Calculated properties

ωB97M-V//PBE0-D3(BJ) gives the gas-phase reaction SbH2(iPr) → SbH + C3H8 (remark: not checked against measurements; the products need a change of spin) an activation enthalpy at 298 K (one step) of 174.7 kJ/mol, a Gibbs energy of activation at 298 K and 1 bar (one step) of 174 kJ/mol, a Gibbs energy of activation at 500 K and 1 bar (one step) of 174 kJ/mol and a Gibbs energy of activation at 700 K and 1 bar (one step) of 174 kJ/mol.
r2SCAN+rVV10 predicts that isolated Sr atom on a suspended pristine 1T-TiS2 monolayer (adsorbed state, relaxed) (remark: this method missed its lab check) has a distance from the sheet's mid-plane of 3.25 Å.
rev-vdW-DF2//r2SCAN+rVV10 gives HF on the bare p(2×2)-reconstructed Si(100) surface with buckled dimers (not dissociated, surface concentration 0.85E14 cm-2) (remark: the same calculation in r2SCAN+rVV10 missed its lab check; at best metastable, as a reacted form is lower in r2SCAN+rVV10) an adsorption energy (negative if bound) of -0.30 eV.
RPBE on rescaled r2SCAN geometries predicts that F at a vacancy trap on the N sublattice of TiN (space group Fm-3m) (6 Ti and 12 N around the fluorine atom) (remark: not checked against measurements) has a binding energy of interstitial F to the vacancy (positive if they attract, without zero-point energy) of 5.43 eV and a binding energy of interstitial F to the vacancy (positive if they attract, with zero-point energy from r2SCAN) of 5.49 eV.
HSE06 on r2SCAN geometries gives an O atom (bonded to 3 In and 1 Ga at 1.90 to 2.56 Å) in InGaZnO4 quenched into the amorphous state at 270 K ps⁻¹ (defect-free, melt-quenched sample 2) (remark: such values missed their lab check; a learned potential made the glass) a quadrupole coupling C_Q of ¹⁷O of 3.73 MHz.
RPBE predicts that the vacancy-mediated Nb self-diffusion jump in Nb (space group Im-3m) (jump vector (0.5, 0.5, 0.5) in fractional coordinates, jump length 2.86 Å) (remark: not checked against measurements) has an energy barrier of 0.58 eV.
rev-vdW-DF2 gives substitutional Ru on one Si site 3.1 Å below the Si-terminated PtSi(011) surface (b < a < c setting) (remark: this method missed its lab check on pure metals) a substitution energy (Ru taken from solid Ru, Si returned to solid Si) of 2.53 eV and a segregation energy (from the like site 5.1 Å deep, negative if this site is favored) of -0.20 eV.
r2SCAN+rVV10 predicts that the monoclinic P21/c phase of ZrO2 with 1.56% uncompensated vacancies on the O sublattice (sharing the in-plane lattice of the polar phase's (111) film at +2% biaxial strain, in the orientation where its own energy is lowest, Zr32O63 computational cell) (remark: not checked against measurements) has a mean static permittivity (at fixed strain) of 21.4, a static permittivity normal to the film (at fixed strain, with its long axis at about 55° to the film's normal, its twofold axis at about 55° to the film's normal and the normal within its obtuse angle) of 22.1, a mean optical permittivity of 5.25, a lowest principal static permittivity (at fixed strain) of 18.1, a middle principal static permittivity (at fixed strain) of 22.7 and a highest principal static permittivity (at fixed strain) of 23.4.
HSE predicts that the H-N pair (H_i–N_i) in AlN (charge +1, spin 1/2, about C1 symmetry, nucleus: Al with 4 N at 1.85 to 1.87 Å, 1.85 Å from the atom with the most spin) (remark: the isotropic part lacks core polarization) has a principal ²⁷Al hyperfine value (smallest in size) of -22.4 MHz, a principal ²⁷Al hyperfine value (middle in size) of -23.8 MHz and a principal ²⁷Al hyperfine value (largest in size) of -24.3 MHz.
GGA-PBEsol predicts that wurtzite Zn0.67Mg0.33O with Ca on 4.17% of the cation sites (stress-free, one quasi-random Zn30Mg16Ca2O48 cell) (remark: not checked against measurements) has a static permittivity perpendicular to c (at fixed strain) of 7.92 and a static permittivity along c (at fixed strain) of 9.11.
r²SCAN gives Ag at the Σ11 (332) symmetric tilt boundary about [1-10] in fcc Cu (substitutional at Cu site, 0.83 solute atoms/nm²) a shortest Ag-Cu distance of 2.58 Å, a Bader charge of the Ag solute of -0.12 e and an expansion normal to the boundary, relative to the clean one of 0.03 Å.
r²SCAN gives a free-standing 0.93 nm diameter [110] nanowire of NbP (space group I41md) (20 atoms per repeat, as Nb10P10, 300 K, current along the wire) (remark: not checked against measurements; partly reconstructed from the ideal cut; magnetic here, unlike the bulk, perhaps spuriously; functionals differ widely on its moments; another spin state competes; the k-mesh may miscount a channel) a ballistic conductance (Fermi level shifted by -0.2 eV) of 3.38 G₀, a ballistic conductance (Fermi level shifted by -0.1 eV) of 3.37 G₀, a ballistic conductance (Fermi level shifted by +0.1 eV) of 4.28 G₀ and a ballistic conductance (Fermi level shifted by +0.2 eV) of 3.51 G₀.